When a vacancy of Y in cubic Y2O3 (Ia-3) (on the Y site with 6 O neighbours at a mean 2.28 Å, net spin 1 μB at charge 0 and 0 μB at charge -1) is calculated with r2SCAN (remark: one charge is never the lowest (negative U); such values missed their lab check), the ΔE<sub>rel</sub> at q = 0, initial geometry q = -1 is 1.00 eV, the Huang-Rhys parameter for charge state 0, from the relaxed geometry of charge state -1 is 25, the effective phonon frequency ħΩ for charge state 0 in the 0/-1 configuration coordinate diagram is 34 meV, the ΔE<sub>rel</sub> at q = -1, initial geometry q = 0 is 1.45 eV, the Huang-Rhys parameter for charge state -1, from the relaxed geometry of charge state 0 is 37 and the effective phonon frequency ħΩ for charge state -1 in the 0/-1 configuration coordinate diagram is 35 meV.

We ran DD-r2SCAN on N on O's site next to interstitial H in α-quartz SiO2 (P3221) (net spin 1 μB at charge -1 and 0 μB at charge -2, in a metastable form at charge -2) (remark: one charge is never the lowest (negative U); the pair isn't bound at some charges; such values missed their lab check) and found that its ΔE<sub>rel</sub> at q = -1, initial geometry q = -2 is 2.57 eV.

When the Zn-Ga pair (Zn<sub>Si</sub>–Ga<sub>Si</sub>) in Si (net spin 1 μB at charge 0 and 0 μB at charge -1) is calculated with HSE06 (remark: such values missed their lab check), the ΔE<sub>rel</sub> at q = 0, initial geometry q = -1 is 0.05 eV, the Huang-Rhys parameter for charge state 0, from the relaxed geometry of charge state -1 is 2.3, the effective phonon frequency ħΩ for charge state 0 in the 0/-1 configuration coordinate diagram is 22 meV, the ΔE<sub>rel</sub> at q = -1, initial geometry q = 0 is 0.09 eV, the Huang-Rhys parameter for charge state -1, from the relaxed geometry of charge state 0 is 3.4 and the effective phonon frequency ħΩ for charge state -1 in the 0/-1 configuration coordinate diagram is 26 meV.

When a Rh-for-Ga substitution (Rh<sub>Ga</sub>) in β-Ga<sub>2</sub>O<sub>3</sub> (on the Ga site with 6 O neighbours at a mean 2.00 Å, net spin 2 μB at charge +2 and 1 μB at charge +1) is calculated with HISS (remark: such values missed their lab check), the ΔE<sub>rel</sub> at q = +2, initial geometry q = +1 is 0.78 eV, the Huang-Rhys parameter for charge state +2, from the relaxed geometry of charge state +1 is 16, the effective phonon frequency ħΩ for charge state +2 in the +2/+1 configuration coordinate diagram is 40 meV, the ΔE<sub>rel</sub> at q = +1, initial geometry q = +2 is 0.84 eV, the Huang-Rhys parameter for charge state +1, from the relaxed geometry of charge state +2 is 16 and the effective phonon frequency ħΩ for charge state +1 in the +2/+1 configuration coordinate diagram is 43 meV.